Computed values

With r2SCAN meta-GGA, we obtain for LuScTe2 in R-3m a bandwidth of hyperbolic dispersion of 0.00 eV, a C* of 31, a lightness L* of 57, a CIELAB a* of 25, a b* color value (+ yellow, − blue) of 17 and a minimum principal-axis plasma energy ħω_p,min of 4.95 eV.

With r2SCAN, with independent particles, we obtain for dihafnium nitride in P42/mnm an extinction coefficient κ of the film at a wavelength of 365 nm of 2.00 and a film n at 365 nm of 2.59.

Calculations on Cd2Al2Te5 in C2 with r2SCAN+rVV10 yield a density of 5.16 g cm⁻³, an energy relative to competing phases of 13 meV atom⁻¹ and an E_coh per atom of 3.05 eV atom⁻¹.

Calculations on InSbOS2 in Pnma with r2SCAN+rVV10 yield a magnetic moment per atom of 0.00 μB/atom.

With HSE06 hybrid DFT, we obtain for ScGeSe3 in R-3 a theoretical minimum vertical gap between the valence and conduction bands of 2.01 eV.

Calculations on Mg6As3P in P42/nmc with Boltzmann equation in r2SCAN+rVV10 yield a r2SCAN BTE coherent share of κ_lat at 300 K of 7.78 %, a ratio of κ_L in the most conductive direction to that in the least conductive at 300 K (Boltzmann transport, r²SCAN) of 1.05, a worst-direction phonon thermal conductivity k_ph at 300 K (Boltzmann transport, r2SCAN) of 3.47 W m⁻¹ K⁻¹, a mean relative spectral width of the phonon modes at 300 K from Boltzmann transport theory at the r²SCAN level of 1.73 % and a r2SCAN BTE lattice thermal conductivity at 300 K, averaged over x, y and z of 3.53 W m⁻¹ K⁻¹.

With r2SCAN+U, we obtain for lithium chromate(V) in P2/c a mean atomic volume of 8.2 Å^3/atom.

Calculations on Hf4Sb3Te5 in Pmm2 with r2SCAN meta-GGA yield an E_form of -0.75 eV atom⁻¹.

Calculations on Mg2Si5O12 in P2/c with HSE06 hybrid DFT yield a theoretical minimum vertical gap between the valence and conduction bands of 6.87 eV.

Calculations on Cs2AgCdGaSe4 in Pbcn (temperature: 300) with Boltzmann equation in PET-MAD, on a structure that the potential relaxed and DFT didn't yield an orientationally averaged κ_ph at T = 300 K from the BTE with MLIP force constants of 0.46 W m⁻¹ K⁻¹, a κ_ph at 300 K along the most thermally conductive direction, from the BTE using a machine learning potential (MLP) of 0.50 W m⁻¹ K⁻¹, a LTC in the most thermally resistive direction at 300 K from the phonon Boltzmann equation with MLIP force constants of 0.42 W m⁻¹ K⁻¹, a MLIP-based Boltzmann-transport lattice thermal conductivity anisotropy (highest/lowest direction) at 300 K of 1.18, a directionally averaged lattice thermal conductivity κ_L of the isotopically pure crystal at 300 K from the phonon BTE with an ML potential of 0.47 W m⁻¹ K⁻¹ and a mean relative phonon linewidth at 300 K (BTE, machine-learning potential) of 5.33 %.

With r2SCANh, we obtain for RbSr10SnSb9 in Iba2 a theoretical band gap E_g of 1.24 eV.

Calculations on LiSiBS4 in I-4 with HSE06 hybrid DFT yield a theoretical band gap E_g of 4.06 eV.